DFT results

perovskite BaTiO₃ with 4 K for Ba and 4 Nb for Ti per 8 formula units, one quasirandom cell, stress-free, Cc space group, pseudocubic axes ordered a ≤ b ≤ c, monodomain, 0 K, strain fixed / GGA-PBEsol (remark: the same calculation in r2SCAN+rVV10 missed its lab check; the cell is polar, so this may be a frozen ferroelectric's response) / directionally averaged static relative permittivity εr: 152 / static dielectric constant ε0 in the a direction: 138 / static permittivity εb: 159 / static dielectric constant along c: 159
NaTaO₃ with the perovskite structure, monodomain P21/c phase under (111) epitaxial strain of 0%, referred to pseudocubic axes a ≤ b ≤ c, fixed-strain response at 0 K / r²SCAN+rVV10 with PBEsol's Born charges and ε∞ (remark: this method missed its lab check; functionals give different space groups; its force constants are noisier than usual; the soft mode is very sensitive to the pseudopotentials) / directionally averaged static relative permittivity εr: 134 / static εr perpendicular to the film surface: 129 / static dielectric constant ε0 in the a direction: 115 / static permittivity εb: 115 / static dielectric constant along c: 173
Gd,F-codoped polar orthorhombic HfO₂ (Pca2₁) with Gd on 12.5% of cation sites and F on 6.25% of anion sites, zero pressure, one Hf₂₈Gd₄O₆₀F₄ SQS / r²SCAN+rVV10 / one third of the trace of the static dielectric tensor at fixed strain: 20.6 / static dielectric constant for E ∥ a (long axis), clamped cell: 18.5 / ε22^S (static): 21.5 / static relative permittivity εr along the polar c-axis at constant strain: 21.7
m-HfO₂ (P21/c) with 1.56% S on the anion sublattice, no applied stress or strain, modeled with a Hf₃₂O₆₃S cell / DFT-LDA / one third of the trace of the static dielectric tensor at fixed strain: 18.1 / lowest principal static κ at fixed strain: 14.8 / intermediate principal static κ at fixed strain: 18.7 / highest principal component of the static clamped-strain permittivity: 20.9
La/Sc co-doped BaTiO₃ perovskite (2 La replacing Ba and 2 Sc replacing Ti per 8 f.u.), one SQS cell, no residual stress, Cm, pseudocubic axes a ≤ b ≤ c, single domain, 0 K, strain held fixed / r²SCAN+rVV10 with PBEsol's Born charges and ε∞ (remark: this method missed its lab check; the cell is polar, so this may be a frozen ferroelectric's response) / directionally averaged static relative permittivity εr: 54.3 / static dielectric constant ε0 in the a direction: 49.9 / static permittivity εb: 49.9 / static dielectric constant along c: 63.1
Ca/Ta co-doped tetragonal Hf₀.₅Zr₀.₅O₂ (P42/nmc) with 3.12% Ca and 6.25% Ta on the cation sites, zero pressure, one Zr₁₅Hf₁₄Ta₂CaO₆₄ SQS / r²SCAN+rVV10 (remark: this method missed its lab check; the tetragonal cell is distorted, and is tetragonal only on average) / one third of the trace of the static dielectric tensor at fixed strain: 30.8 / lowest principal static κ at fixed strain: 23.0 / intermediate principal static κ at fixed strain: 33.9 / highest principal component of the static clamped-strain permittivity: 35.3
Nd/Al co-doped CaTiO₃ perovskite (3 Nd replacing Ca and 3 Al replacing Ti per 8 f.u.), single quasirandom supercell, lattice fixed at its zero-stress parameters, P1 symmetry, a ≤ b ≤ c in pseudocubic notation, single-domain state at 0 K / DFT-LDA (remark: the same calculation in r2SCAN+rVV10 missed its lab check; the perovskite cell's tilts and polarity may come from its cation order; the cell is polar, so this may be a frozen ferroelectric's response; r2SCAN+rVV10 overestimates undoped CaTiO3's permittivity) / directionally averaged static relative permittivity εr: 50.6 / static dielectric constant ε0 in the a direction: 54.5 / static permittivity εb: 61.2 / static dielectric constant along c: 36.2
perovskite BaZrO₃ supercell of 8 formula units with 2 Zr replaced by Er and 1 O removed, most favourable arrangement found, vanishing stress tensor, Pmm2, pseudocubic setting a ≤ b ≤ c, single domain at 0 K, mechanically clamped / DFT-LDA (remark: the same calculation in r2SCAN+rVV10 missed its lab check; the cell is polar, so this may be a frozen ferroelectric's response) / directionally averaged static relative permittivity εr: 37.8 / static dielectric constant ε0 in the a direction: 42.9 / static permittivity εb: 36.2 / static dielectric constant along c: 34.4
Hf₀.₅Zr₀.₅O₂, tetragonal, S.G. P42/nmc, N on 3.12% of anion sites, compensating O vacancies on 1.56% of O sites, on a (111) polar-phase template at +2% epitaxial strain, in its own energetically favored orientation, one Hf₁₆Zr₁₆O₆₁N₂ quasirandom configuration / GGA-PBEsol (remark: the same calculation in r2SCAN+rVV10 missed its lab check; the tetragonal cell is distorted, and is tetragonal only on average; linear only in small fields) / one third of the trace of the static dielectric tensor at fixed strain: 31.6 / out-of-plane static permittivity at fixed strain, fourfold axis about 55° from the film normal: 27.0 / lowest principal static κ at fixed strain: 21.6 / intermediate principal static κ at fixed strain: 32.2 / highest principal component of the static clamped-strain permittivity: 41.0
m-Hf₀.₅Zr₀.₅O₂ (P21/c) with 1.56% Se on the anion sublattice, zero pressure, one Hf₁₆Zr₁₆O₆₃Se SQS / DFT-LDA / one third of the trace of the static dielectric tensor at fixed strain: 19.3 / lowest principal static κ at fixed strain: 15.7 / intermediate principal static κ at fixed strain: 20.0 / highest principal component of the static clamped-strain permittivity: 22.2
Mg-doped polar orthorhombic Hf₀.₇₅Zr₀.₂₅O₂ (Pca2₁) with Mg on 6.25% of cation sites and charge-compensating vacancies on 3.12% of O sites, zero pressure, one Hf₂₃Zr₇Mg₂O₆₂ SQS / r2SCAN meta-GGA / one third of the trace of the static dielectric tensor at fixed strain: 22.1 / static dielectric constant for E ∥ a (long axis), clamped cell: 19.3 / ε22^S (static): 23.1 / static relative permittivity εr along the polar c-axis at constant strain: 23.9